DFT results

A surface O atom (bonded to 3 Ti, and to In of the adsorbate; level with the adsorbate-free surface's top heavy atom; one of 2 alike) beside the adsorbed product of the step O-H* + InMe3 → O-InMe2* + CH4 on TiN(111) with a mixed O/OH termination (O:OH = 2:1) filling all sites of the next N layer (areal coverage of 1.08 per square nanometer) was studied in r²SCAN+rVV10 (remark: an idealized termination; the product may have lower forms), where its shortest bond length O-Ti equals 2.05 Å, its longest bond length O-Ti equals 2.07 Å and its bond length O-In (to the adsorbate) equals 2.25 Å.

Within RPBE//rev-vdW-DF2, the reaction Ti(N(CH3)2)4* → Ti(CH3NCH2)(N(CH3)2)3* + H* on Si/Ti-terminated Ti5Si3(0001) (remark: this method puts whole depositions too far uphill; the program warned about an electronic state) is found to have a reaction energy (each species adsorbed separately) of -0.88 eV.

the dissociation step AlH(CH3)2(ad) → AlH(CH3)(ad) + CH3(ad) on Al/Rh-terminated RhAl(110) precovered with 15.8 × 10¹⁴ Rh atoms/cm² (slab cell with a surface area of 1.01 nm²) was studied in rev-vdW-DF2 (remark: this method missed its lab check on clean surfaces' barriers; a bond is so stretched that an adsorbate may be little more than its pieces; a pose with a barely broken bond is lower; an adsorbed state may be short-lived; it may split as it lands; the barrier may be far too high, as the top wasn't joined to the reactant; no saddle, as the path falls straight to the products), where its energy of the proposed path's top above the adsorbed reactant equals 0.27 eV.

Within r²SCAN+rVV10, the reaction NH3 → NH2* + H* (dissociative adsorption) on pristine Nb(110) surface (in-plane supercell area 1.23 nm²) is found to have a Bader charge of the reacting Nb atom at the transition state of 0.03 e, a Bader charge of the reacting N atom at the transition state of -1.26 e and a Bader charge of the reacting H atom at the transition state of -0.01 e.